Simulation summary

- PtCd2 (space group #225): DFT-PBE elastic constant C44 16.05 GPa
- ordered Sn0.5Si0.5O2 (space group #65), +1% biaxial strain in the (010) plane: DFT-PBE longest distance from Si to its first shell of neighbours 1.892 Å, strain normal to the (010) plane -0.209 %
- Pb2BiTaO6 (space group #123): MACE-MPA-0 (machine-learned potential) (remark: without LO-TO splitting) highest zone-center phonon 759 cm⁻¹
- AgBP2S6, sheet, +0.75% biaxial strain in its plane: DFT-PBE ionization energy 5.78 eV
- Ni10Zn3Si3 (space group #38), +0.75% biaxial strain in the (010) plane: DFT (LDA) density of states within about 0.4 eV of the Fermi level 0.522 states/eV per atom
- Ge3N4 (space group #220), +1.5% biaxial strain in the (111) plane, other dimensions held: DFT-PBEsol hole mass (harmonic mean over directions) 1.454 m_e, energy relative to the unstrained cell 7.121 meV/atom, mean in-plane stress, positive in tension 6.859 GPa
- TaTiMoP3 (space group #156): revPBE density of states within about 0.2 eV of the Fermi level 0.387 states/eV per atom
- Ba2ZnB6O12 (space group R-3): DFT-PBE density 3.921 g/cm³, mean distance to the nearest neighbour 1.533 Å, lattice constant a 7.154 Å, lattice constant c 17.11 Å, mean distance from the Zn site to its 6 nearest neighbours 2.183 Å
- ScY2AlO6 (space group #146): MACE-MPA-0 (machine-learned potential) formation energy -3.47 eV per atom
- AuAg2AsS4 (space group P-42m): PET-OMat-S (machine-learned potential) (remark: without LO-TO splitting) highest zone-center phonon 312 cm⁻¹
- InScAl2N4 (space group #6): PET-OMat-S (machine-learned potential) lowest optical phonon at the zone centre (negative if imaginary) 128.0 cm⁻¹
- TaNbO5 (space group #107), at 8 GPa: PET-OMat-S (machine-learned potential) volume 18.4 Å³ per atom
- Cd2SnSiN4 (space group #7), +1.5% shear strain between [010] and [001]: HSE06@PBE calculated band gap 1.61 eV
- hcp Nb (space group #194): DFT-PBE lowest optical phonon at the zone centre (negative if imaginary) -72.64 cm⁻¹
- 1T-PtSe2 (space group P-3m1): r²SCAN+D3(BJ) lowest optical phonon at the zone centre (negative if imaginary) 176.2 cm⁻¹
- Mg4PdO6 (space group #167): DFT-PBE lowest optical phonon at the zone centre (negative if imaginary) -105.4 cm⁻¹, mean electronic relative permittivity 5.410, long-wavelength refractive index (mean over directions) 2.326
- Pd (space group Fm-3m): SCAN density of states within about 0.2 eV of the Fermi level 2.034 states/eV per atom, mean Fermi velocity 2.947 10⁵ m/s
- ordered Zr0.5Ti0.5Si2 (space group #38): DFT-PBEsol lattice constant a 3.607 Å, lattice constant b 3.593 Å, lattice constant c 14.00 Å, density 4.601 g/cm³, mean distance to the nearest neighbour 2.527 Å, shortest distance from Si to its first shell of neighbours 2.401 Å
- YGaN2 (space group P3m1): PET-MAD-S 1.6 (machine-learned potential) elastic constant C44 35.55 GPa, Poisson's ratio (Hill average) 0.359, longitudinal speed of sound in a polycrystal 5.910 km/s, transverse speed of sound in a polycrystal 2.769 km/s, elastic Debye temperature 377.5 K
- MnHgSe2 (space group #8): PBE0 calculated band gap 1.67 eV
- CaLu2ZrCu4 (space group R-3m): MACE-MPA-0 (machine-learned potential) (remark: without LO-TO splitting) highest zone-center phonon 183 cm⁻¹
- ordered Ge1.5Si1.5N4 (space group #174), +2% uniaxial strain along [0001]: DFT-PBEsol lattice constant a 7.802 Å, lattice constant c 3.054 Å, density 4.272 g/cm³, mean distance to the nearest neighbour 1.771 Å, shortest distance from Ge to its first shell of neighbours 1.829 Å, longest distance from Ge to its first shell of neighbours 1.856 Å
- Rb2TaNbO6 (space group Fm-3m): DFT-PBEsol (remark: doubtful) hole mass (harmonic mean over directions) 1.409 m_e
- WMo3Te8 (space group Pmm2), -0.8% biaxial strain in the (010) plane: rev-vdW-DF2 longest distance from Te to its first shell of neighbours 2.732 Å, strain normal to the (010) plane 0.403 %
- MnTe (space group #194): AM05 magnetic moment 0.00 μB per atom
- ordered Zr0.5Ti0.5N (space group #187), +0.75% biaxial strain in the (0001) plane: DFT-PBE calculated band gap 0.00 eV
- PbCdBr4, two-dimensional crystal, +0.5% biaxial strain in its plane: DFT-PBEsol mean distance to the nearest neighbour 2.820 Å, height between the outermost atoms 3.270 Å, shortest distance from Br to its first shell of neighbours 2.770 Å, longest distance from Br to its first shell of neighbours 3.020 Å
- Sr2SnS4 (space group Ama2), -2.4% biaxial strain in the (010) plane: DFT-PBEsol hole mass (harmonic mean over directions) 0.632 m_e, energy relative to the unstrained cell 8.847 meV/atom, mean in-plane stress, positive in tension -2.275 GPa
- MoSnS4 (space group C2/m): SCAN (remark: doubtful: it includes the strain energy of another functional's geometry) formation energy -0.44 eV per atom
- SrZrSe3 (space group #194), at 1 GPa: DFT-PBEsol (remark: doubtful) density of states within about 0.2 eV of the Fermi level 0.289 states/eV per atom
- Al8P5As2Sb (space group #160): PET-OMat-S (machine-learned potential) (remark: without LO-TO splitting) highest zone-center phonon 454 cm⁻¹
- Ni3Sn4 (space group #12), +1% uniaxial strain along [010], other dimensions held: DFT-PBE density of states within about 0.2 eV of the Fermi level 0.453 states/eV per atom, energy relative to the unstrained cell 0.776 meV/atom, uniaxial stress, positive in tension 1.430 GPa